Mo3Rh5 [Amm2] was studied in PBEsol, where its arithmetic mean of the Voigt and Reuss shear moduli equals 158.1 GPa, its aggregate Young's modulus Y (VRH) equals 403.3 GPa, its VRH Poisson's ratio equals 0.276, its longitudinal acoustic velocity (polycrystalline average) equals 6.557 km/s, its isotropic aggregate VS equals 3.648 km/s and its Debye temperature from elastic constants equals 501.6 K.

Pb4Se2STe [Cm] was studied in PET-MAD-S 1.6 (machine-learned potential), where its arithmetic mean of the Voigt and Reuss shear moduli equals 22.13 GPa, its aggregate Young's modulus Y (VRH) equals 57.25 GPa, its highest phonon frequency at q = 0 for the cell used in the calculation equals 168.5 1/cm, its E_mix (ref. Pb4S3Te and Pb4Se3Te, both C2/m) equals 1.069 meV per atom, its VRH Poisson's ratio equals 0.293 and its longitudinal acoustic velocity (polycrystalline average) equals 3.098 km/s.

KNa2TlBr2Cl2 [P2/m] was studied in PBEsol, where its arithmetic mean of the Voigt and Reuss shear moduli equals 9.87 GPa, its aggregate Young's modulus Y (VRH) equals 25.55 GPa, its highest phonon frequency at q = 0 for the cell used in the calculation equals 183.1 1/cm, its E_mix (ref. KNa2TlCl4 and KNa2TlBr4, both P2/m) equals 11.53 meV per atom, its VRH Poisson's ratio equals 0.294 and its longitudinal acoustic velocity (polycrystalline average) equals 2.991 km/s.

Within PBEsol, Au3Cu2In [P-6m2] is found to have an arithmetic mean of the Voigt and Reuss shear moduli of 23.29 GPa, an aggregate Young's modulus Y (VRH) of 66.14 GPa, an elastic constant C11 of 153.1 GPa, an elastic constant C12 of 133.4 GPa, an elastic constant C13 of 116.1 GPa and an elastic constant C33 of 211.9 GPa.

Zr4S7Te [R3m] was studied in PET-OMat-S (machine-learned potential), where its arithmetic mean of the Voigt and Reuss shear moduli equals 25.02 GPa, its aggregate Young's modulus Y (VRH) equals 61.55 GPa, its elastic constant C11 equals 70.27 GPa, its elastic constant C12 equals 20.30 GPa, its elastic constant C13 equals 19.63 GPa and its elastic constant C33 equals 83.43 GPa.

BaHfP2O8 [P-3m1] was studied in SevenNet-0+D3(BJ) (machine-learned potential), where its arithmetic mean of the Voigt and Reuss shear moduli equals 39.69 GPa, its aggregate Young's modulus Y (VRH) equals 100.2 GPa, its elastic constant C11 equals 160.7 GPa, its elastic constant C12 equals 78.15 GPa, its elastic constant C13 equals 33.50 GPa and its elastic constant C33 equals 80.79 GPa.

RbLaSnBr6 [P312] was studied in PBEsol, where its arithmetic mean of the Voigt and Reuss shear moduli equals 3.20 GPa, its aggregate Young's modulus Y (VRH) equals 8.65 GPa, its elastic constant C11 equals 21.07 GPa, its elastic constant C12 equals 14.67 GPa, its elastic constant C13 equals 7.06 GPa and its elastic constant C33 equals 7.46 GPa.

Sr2TlInBr6 [R3] was studied in MACE-MPA-0 (machine-learned potential), where its arithmetic mean of the Voigt and Reuss shear moduli equals 5.43 GPa, its aggregate Young's modulus Y (VRH) equals 14.68 GPa, its elastic constant C11 equals 25.73 GPa, its elastic constant C12 equals 16.22 GPa, its elastic constant C13 equals 13.03 GPa and its elastic constant C33 equals 17.42 GPa.

Cd2ZnHgTe4 [Pm] was studied in Stillinger-Weber (force field), where its arithmetic mean of the Voigt and Reuss shear moduli equals 18.73 GPa, its aggregate Young's modulus Y (VRH) equals 49.36 GPa, its highest phonon frequency at q = 0 for the cell used in the calculation equals 255.5 1/cm, its E_mix (ref. CdHgTe2 and CdZnTe2, both Pmc21) equals 4.390 meV per atom, its VRH Poisson's ratio equals 0.318 and its longitudinal acoustic velocity (polycrystalline average) equals 3.308 km/s.

Sr2Zn [I4/mmm] was studied in SevenNet-l3i5 (machine-learned potential), where its arithmetic mean of the Voigt and Reuss shear moduli equals 12.02 GPa, its aggregate Young's modulus Y (VRH) equals 30.16 GPa, its elastic constant C11 equals 38.42 GPa, its elastic constant C12 equals 8.68 GPa, its elastic constant C13 equals 11.75 GPa and its elastic constant C33 equals 43.50 GPa.

Within PET-MAD-S 1.6 (machine-learned potential), MgZrAu2 [P6_3/mmc] is found to have an arithmetic mean of the Voigt and Reuss shear moduli of 47.78 GPa, an aggregate Young's modulus Y (VRH) of 125.3 GPa, an elastic constant C11 of 174.8 GPa, an elastic constant C12 of 80.80 GPa, an elastic constant C13 of 61.47 GPa and an elastic constant C33 of 242.1 GPa.

Cd3BiI3 [Pm] was studied in PET-OMat-S (machine-learned potential), where its arithmetic mean of the Voigt and Reuss shear moduli equals 4.48 GPa, its aggregate Young's modulus Y (VRH) equals 11.57 GPa, its VRH Poisson's ratio equals 0.291, its longitudinal acoustic velocity (polycrystalline average) equals 1.774 km/s, its isotropic aggregate VS equals 0.963 km/s and its Debye temperature from elastic constants equals 89.59 K.

Within PET-OMAD-S (machine-learned potential), V3W5 [Im-3m] is found to have an arithmetic mean of the Voigt and Reuss shear moduli of 86.05 GPa, an aggregate Young's modulus Y (VRH) of 231.7 GPa, an elastic constant C11 of 376.6 GPa, an elastic constant C12 of 189.0 GPa, an elastic constant C44 of 81.25 GPa and a VRH Poisson's ratio of 0.346.

Within LDA, In6P2AsSb3 [P3m1] is found to have an arithmetic mean of the Voigt and Reuss shear moduli of 25.37 GPa, an aggregate Young's modulus Y (VRH) of 65.80 GPa, an elastic constant C11 of 90.08 GPa, an elastic constant C12 of 38.87 GPa, an elastic constant C13 of 30.11 GPa and an elastic constant C33 of 108.2 GPa.

Within PET-MAD-S 1.6+D3(BJ) (machine-learned potential), Ba2AuAs [R-3m] is found to have an arithmetic mean of the Voigt and Reuss shear moduli of 17.90 GPa, an aggregate Young's modulus Y (VRH) of 44.71 GPa, an elastic constant C11 of 57.26 GPa, an elastic constant C12 of 17.25 GPa, an elastic constant C13 of 20.65 GPa and an elastic constant C33 of 38.70 GPa.

La2GdAl3Te6 [P1] was studied in PBEsol, where its arithmetic mean of the Voigt and Reuss shear moduli equals 36.12 GPa, its aggregate Young's modulus Y (VRH) equals 88.96 GPa, its highest phonon frequency at q = 0 for the cell used in the calculation equals 292.4 1/cm, its largest local magnetic moment (spin contribution) equals 6.963 μ_B, its E_mix (ref. LaAlTe2 and GdAlTe2, both Pm) equals 3.587 meV per atom and its VRH Poisson's ratio equals 0.231.

Within MACE-MPA-0 (machine-learned potential), CsLiS [P-6m2] is found to have an arithmetic mean of the Voigt and Reuss shear moduli of 15.68 GPa, an aggregate Young's modulus Y (VRH) of 38.85 GPa, an elastic constant C11 of 54.48 GPa, an elastic constant C12 of 17.88 GPa, an elastic constant C13 of 9.20 GPa and an elastic constant C33 of 44.15 GPa.

BaCuGa3 [I4mm] was studied in PET-OMat-S (machine-learned potential), where its arithmetic mean of the Voigt and Reuss shear moduli equals 27.49 GPa, its aggregate Young's modulus Y (VRH) equals 69.72 GPa, its elastic constant C11 equals 87.00 GPa, its elastic constant C12 equals 24.58 GPa, its elastic constant C13 equals 38.10 GPa and its elastic constant C33 equals 74.91 GPa.

RuCuZn [P4/nmm] was studied in PET-MAD-S 1.6 (machine-learned potential), where its arithmetic mean of the Voigt and Reuss shear moduli equals 66.04 GPa, its aggregate Young's modulus Y (VRH) equals 173.4 GPa, its elastic constant C11 equals 268.2 GPa, its elastic constant C12 equals 88.87 GPa, its elastic constant C13 equals 144.0 GPa and its elastic constant C33 equals 149.8 GPa.

TaAlB4 [P6/mmm] was studied in MACE-MPA-0 (machine-learned potential), where its arithmetic mean of the Voigt and Reuss shear moduli equals 118.2 GPa, its aggregate Young's modulus Y (VRH) equals 308.5 GPa, its elastic constant C11 equals 566.7 GPa, its elastic constant C12 equals 169.8 GPa, its elastic constant C13 equals 172.8 GPa and its elastic constant C33 equals 304.4 GPa.

BaSr3SnGe3 [Pmm2] was studied in PET-MAD-S 1.6 (machine-learned potential), where its arithmetic mean of the Voigt and Reuss shear moduli equals 26.41 GPa, its aggregate Young's modulus Y (VRH) equals 64.17 GPa, its VRH Poisson's ratio equals 0.215, its longitudinal acoustic velocity (polycrystalline average) equals 3.870 km/s, its isotropic aggregate VS equals 2.333 km/s and its Debye temperature from elastic constants equals 243.1 K.

Within PET-OMAD-S (machine-learned potential), PtCu2Al [P2/m] is found to have an arithmetic mean of the Voigt and Reuss shear moduli of 61.61 GPa, an aggregate Young's modulus Y (VRH) of 164.5 GPa, a VRH Poisson's ratio of 0.335, a longitudinal acoustic velocity (polycrystalline average) of 4.724 km/s, an isotropic aggregate VS of 2.351 km/s and a Debye temperature from elastic constants of 334.0 K.

BaTeF6 [C2/m] was studied in r²SCAN, where its arithmetic mean of the Voigt and Reuss shear moduli equals 9.94 GPa, its aggregate Young's modulus Y (VRH) equals 22.22 GPa, its VRH Poisson's ratio equals 0.117, its longitudinal acoustic velocity (polycrystalline average) equals 2.722 km/s and its isotropic aggregate VS equals 1.792 km/s.

CoPtAl5 [Cm] was studied in EAM (force field), where its arithmetic mean of the Voigt and Reuss shear moduli equals 44.01 GPa, its aggregate Young's modulus Y (VRH) equals 116.1 GPa, its VRH Poisson's ratio equals 0.319, its longitudinal acoustic velocity (polycrystalline average) equals 5.205 km/s, its isotropic aggregate VS equals 2.685 km/s and its Debye temperature from elastic constants equals 362.0 K.